* Cu$_2$FeMo [Pmmm, No. 47]: WC net magnetic moment μ 0.00 μB/atom
* ZnMgO$_2$ [P3m1, No. 156], ε$_{biax}$ = +1.5% in the (0001) plane: PBEsol total energy per atom referenced to zero strain 2.454 meV/atom, ⟨σ$_∥$⟩ (tension positive) 1.958 GPa